First-principles data

| Crystal | Symmetry | System | Method | Computed bandgap [eV] |
|---|---|---|---|---|
| C<sub>5</sub>H<sub>9</sub>NO<sub>3</sub>S | P1, triclinic | - | HSE06+D3 | 5.59 |
| BaHLaS<sub>2</sub> | P4/nmm, tetragonal | - | r²SCAN | 0.33 |
| Pd2Sn3 | P63/mmc | -4.5% biaxial strain in the (10-10) plane | v2-sregTM | 0.00 |
| LaTa2Fe3 | P4/mmm | no spin | BEEF-vdW | 0.00 |